Computed values

| Compound | Symmetry | Case | expt. | Method | Remark | Result |
|---|---|---|---|---|---|---|
| F on O's site in amorphous Ga2O3 | - | charge +1, as a fluoride ion, with F bonded to Ga at 2.06 Å, Ga at 2.13 Å, Ga at 2.16 Å | - | DFT (r2SCAN) | a learned potential made the glass | highest harmonic wavenumber of the defect's atoms, with the host held 305 cm-1; Bader charge of that F -0.79 e |
| gaseous FeBr(CO)4⁺ | - | cation of: bromotetracarbonyliron | - | ωB97M-V//ωB97X-D3(BJ) | a ground state's spin is unsure | ground-state spin multiplicity 1 |
| α-cristobalite SiO2(101) at a coverage of 4.9 OCH3 nm⁻² | - | band of the umbrella of CH3 bonded to O (mixed with the antisymmetric deformation of CH3 bonded to O; 8 modes per cell), 1.6 nm² cell | - | r2SCAN+rVV10 | not checked against measurements | infrared intensity (per cell, field normal to the surface) 0.8 km/mol |
| gas-phase ion-pair formation e⁻ + BF3(OMe2) → BF2(OMe2)⁺ + F⁻ + e⁻ | - | - | - | B2GP-PLYP-D3(BJ)//ωB97X-D3(BJ) | not checked against measurements | thermochemical threshold energy at 0 K 8.90 eV |
| the reaction MoO2(NH)Br* → MoO2NBr* + H* on Mo/N-terminated β-Mo2N(001) | - | - | - | RPBE//rev-vdW-DF2 | the program warned about an electronic state | activation barrier from the adsorbed reactant 1.61 eV |
| a free-standing (100) film of 8 cation layers cut from tetragonal (P42/nmc) HfO2 | - | indexed on a 3.6 × 3.6 × 5.2 Å cell, with 1 × (O added as a peroxide) on each face per 37 Å² cell | - | r2SCAN+rVV10 | not checked against measurements; it may have no barrier to the lower form; only metastable | mean bond length in cation layer 1 (counted from the surface, mean of both faces) 2.092 Å; mean bond length in cation layer 2 (counted from the surface, mean of both faces) 2.161 Å; mean bond length in cation layer 3 (counted from the surface, mean of both faces) 2.157 Å; mean bond length in cation layer 4 (counted from the surface, mean of both faces) 2.151 Å |
| amorphous indium zinc oxide (In:Zn = 1:2 in atomic ratio) with interstitial hydrogen | - | charge -1, with H bonded to Zn at 1.69 Å, Zn at 1.82 Å, In at 2.13 Å, and 2.53 Å from the nearest O | - | DFT (r2SCAN) | a learned potential made the glass; this method's wavenumbers just missed their lab check | highest harmonic wavenumber of H 1469 cm-1; Bader charge of H -0.45 e |
| reaction Rh(EtCp)(CO)2(g) + 37/4 O2(g) → Rh(s) + 7 CO2(g) + 2 CO(g) + 9/2 H2O(g) | - | - | - | ωB97M-V with measured sublimation enthalpies | this method missed its lab check | reaction enthalpy at 298 K -39.38 eV |
| Pca2₁ Hf0.5Zr0.5O2 with 6.25% Mg on cation sites, compensated by vacancies on 3.12% of O sites | - | stress-free, one quasi-random Hf15Zr15Mg2O62 cell, single domain, axis 1 the long one and 3 along the polarization as counted from fluorite | - | DFT (PBEsol) | not checked against measurements | piezoelectric constant e33 -0.77 C/m²; piezoelectric constant e31 -0.66 C/m²; piezoelectric constant e32 -1.10 C/m²; piezoelectric constant e15 0.00 C/m²; piezoelectric constant e24 0.74 C/m² |
| rutile germanium(IV) oxide | - | interstitial Li, in the growth that favours it most, with chemical potentials relative to the elements of -2.31 eV for Li | - | r2SCAN with HSE06 band edges | a lower state may be missing; not checked against measurements | formation energy with Fermi level at valence band top (charge +1) -1.37 eV; formation energy with Fermi level in mid gap 0.51 eV |
| gaseous FeH(CO)2 | - | name: dicarbonylhydridoiron | - | PBE0-D3(BJ)//ωB97X-D3(BJ) | not checked against measurements | anion vertical detachment energy 2.09 eV |
| gas-phase reaction La(NMe2)3 + NH3 → La(NH2)(NMe2)2 + HNMe2 | - | - | - | ωB97M(2)//PBE0-D3(BJ) | not checked against measurements | reaction enthalpy at 298 K 2.7 kJ/mol |
| unsupported 6-cation-layer (111) slab cleaved from ferroelectric o-Hf0.5Zr0.5O2 (Pca21) | - | polar axis c, Hf and Zr in alternate planes, with 1 × (OH⁻ added on the positive face and H⁺ added on the negative face) per 45 Å² cell | - | PBEsol on r2SCAN+rVV10 geometries | not checked against measurements; sensitive to the arrangement of H | vacuum level at the polarization's positive face minus that at its negative face 0.59 eV |
| AlN(10-10) surface terminated by one NH2 per top-layer Al and one H per top-layer N | - | reaction N-AlMe2* + N2H4 → N-AlMe(NHNH2)* + CH4 (co-reactant's ligand exchange; following N-H* + AlMe3 → N-AlMe2* + CH4; the grafted Al is bonded to one N and one NH2 of the surface), 0.93 nm² cell | - | RPBE//r2SCAN+rVV10 | not checked against measurements | adsorption energy before reaction (negative if bound) 0.17 eV; reaction energy (from the separated reactants to the separated products) -0.80 eV; reaction energy (from the separated reactants to the separated products, at the best site found) -0.96 eV; reaction energy (from the separated reactants to the adsorbed products, before desorption) -0.72 eV; desorption energy of the gaseous product -0.08 eV |
| short-circuited TiN(111)/Hf0.5Zr0.5O2(001)/TiN(111) capacitor with a polar Pca2_1 film and Ti-terminated electrodes | - | 8 cation planes thick, ordered alloy, rock-salt TiN strained to fit the film, abrupt single-domain model, polarization counted from cubic fluorite, with Ti in place of all the outermost cations at its top interface, at the bottom electrode | - | PBEsol on r2SCAN+rVV10 geometries | the same calculation in r2SCAN+rVV10 missed its lab check; sensitive to spin; includes any change in the interface's bonding | change in the electron barrier on polarization switching (pointing away from the electrode minus toward it) 0.36 eV |
| isolated neutral Na–Ti atom pair | - | lowest electronic state found, spin-unrestricted | - | scalar-relativistic r2SCAN | - | net number of unpaired spins (0.9 Å apart) 1; net number of unpaired spins (1 Å apart) 3; net number of unpaired spins (1.1 Å apart) 3; net number of unpaired spins (1.2 Å apart) 3; net number of unpaired spins (1.3 Å apart) 3; net number of unpaired spins (1.4 Å apart) 3 |
| gaseous SiH3(CF3) | - | name: (trifluoromethyl)silane | - | ωB97M-V//ωB97X-D3(BJ) | - | F 2p share of the orbital emptied by vertical ionization 43 %; Si 3p share of the orbital emptied by vertical ionization 21 %; C 2p share of the orbital emptied by vertical ionization 15 %; H 1s share of the orbital emptied by vertical ionization 9 %; C 2s share of the orbital emptied by vertical ionization 7 %; share of the orbital emptied by vertical ionization that lies outside the free atoms' occupied shells 5 % |
| Ti-site Ag at the (011) twin boundary in the C54 phase of TiSi2 | - | one solute atom per 1.13 nm², with a the shortest axis and c the longest | - | DFT (r2SCAN) | not checked against measurements | segregation energy from a substitutional site in bulk TiSi2 (negative if bound) (most stable site) -0.53 eV |
| isolated neutral Mg–Cd atom pair | - | lowest electronic state found, head-on collision, by centre-of-mass energy | - | scalar-relativistic LDA | not checked against measurements | distance of closest approach (at 1000 eV) 0.516 Å; distance of closest approach (at 3000 eV) 0.3464 Å |
| Al3YN4 | Cm, #8 | Na dopant on an Al site, an ordered alloy, on the 2a site with 4 N neighbours at a mean 1.95 Å | - | hybrid DFT (HSE06) | this charge state isn't settled | distance from the Na atom to its nearest neighbour, N (charge +4) 2.24 Å; displacement of the Na atom from the lattice site (charge +4) 1.70 Å; distance from the Na atom to its nearest neighbour, N (charge 0) 2.18 Å; displacement of the Na atom from the lattice site (charge 0) 0.61 Å; distance from the Na atom to its nearest neighbour, N (charge -2) 2.26 Å; displacement of the Na atom from the lattice site (charge -2) 0.09 Å |
| amorphous In-Ga oxide (In:Ga = 1:2) | - | Ga atom (bonded to 5 O at 1.84 to 2.10 Å), defect-free, quenched sample 1 | - | HSE06 on r2SCAN geometries | such values missed their lab check; a learned potential made the glass | quadrupole coupling C_Q of ⁷¹Ga -14.3 MHz |
| amorphous In-Ga-Zn-O (In:Ga:Zn = 2:1:1) | - | O atom (bonded to 2 In and 1 Zn; to 2 In and 2 Zn without the defect; 3.30 Å from the defect) at an O vacancy holding one H (charge -1; as H on metal; the missing O was bonded to 4 In; nearest metals In at 1.9 Å, In at 2.4 Å, In at 2.7 Å, In at 2.9 Å and In at 3.5 Å) | - | HSE06 on r2SCAN geometries | such values missed their lab check; a learned potential made the glass; it may ionize in a larger cell; metals trap two of the electrons, and in HSE06 such forms are almost never as stable as charge +1 | quadrupole coupling C_Q of ¹⁷O 4.66 MHz |
| dissociative ionization of gaseous Fe(C4H6)(CO)3 to Fe(C4H6)(CO)2⁺ + CO + 2e⁻ by electron impact | - | ligand: butadiene | - | ωB97M-V//ωB97X-D3(BJ) | not checked against measurements; far from the other functionals; the double hybrid and the other functionals disagree; a ground state's spin is unsure | thermochemical threshold energy at 0 K 8.22 eV |
| delta-titanium(III) nitride | - | - | formation enthalpy -338 kJ/mol (fcc) | RPBE//rev-vdW-DF2 | not checked against measurements | energy of formation -1.52 eV per atom |